DFT results

At the optB88-vdW level, Ag5Sn intermetallic (P-62m) (remark: doubtful: it includes the strain energy of another functional's geometry) shows a formation energy of 0.0 eV/atom. At the DFT-r2SCAN level, LaNiBi2 intermetallic (P4/nmm) shows a formation energy of -0.6 eV/atom. According to MACE-MPA-0 (machine-learned potential), Ag3Pt5 intermetallic (Amm2) has a formation energy of 0.1 eV/atom. At the SOGGA11 level, Hf8CuRuRh2 intermetallic (I4/mmm) shows a formation energy of -0.5 eV/atom. According to PET-OMAD-S (machine-learned potential), ordered Ga0.625Al0.375Sb0.875As0.125 (Pm) has a formation energy of -0.1 eV/atom. At the LAK level, LaAlCl6 (lanthanum aluminum chloride) (Fm-3m) shows a formation energy of -2.2 eV/atom. At the PET-MAD-S 1.6 (machine-learned potential) level, RbAlTe2 (I4/mcm) shows a formation energy of -1.0 eV/atom. At the rVV10 level, TiSnS3Se (Pm) shows a formation energy of -0.8 eV/atom.